{"compound": "S adsorbed on Cu(100)", "system": "1.7 S atoms per nm², energetically preferred site", "method": "rev-vdW-DF2", "remark": "this method missed its lab check on pure metals", "adsorption energy (S taken from gaseous H2S minus H2, negative if exothermic) [eV]": -1.84}
{"compound": "uncovered Al(111) surface", "system": "reaction F* + BF2* → BF3 (ligand's removal by a reducing agent's fragment; following BF3 → BF2* + F*; the grafted B is bonded to one Al of the surface), surface supercell of 1.10 nm²", "method": "r2SCAN+rVV10", "B-F distance at the transition state (a bond that the reaction forms) [Å]": 1.97, "B-Al distance at the transition state (a bond that the reaction breaks) [Å]": 2.22, "F-Al distance at the transition state (a bond that the reaction breaks) [Å]": 1.74, "lower bound on the transition state's imaginary frequency [cm-1]": 167}